Simulation summary

Calculations on a Zn-on-Al substitution (ZnAl) in cubic TiAl<sub>3</sub> (1/24 substitution) with MS-PBEl yield an electronic density of states near the Fermi level (within about 0.4 eV) of 0.506 states/eV per atom.
Calculations on a Lu-on-Sc substitution (LuSc) (next to 8 Sc and 4 Zr) in MgSc<sub>4</sub>Zr (space group No. 123) (1/16 substitution) with r2SCAN+SOC yield an electronic density of states near the Fermi level (within about 0.4 eV) of 1.358 states/eV per atom.
Calculations on a Cd-on-Mg substitution (CdMg) in Ba<sub>2</sub>Mg<sub>3</sub>Zn (space group No. 166) (1/12 substitution) with PBEsol yield an electronic density of states near the Fermi level (within about 0.4 eV) of 0.900 states/eV per atom.
With LDA, we obtain for Ta<sub>5</sub>CdS<sub>12</sub> (space group No. 143) (dopants on mutually distant sites) an electronic density of states near the Fermi level (within about 0.4 eV) of 0.374 states/eV per atom.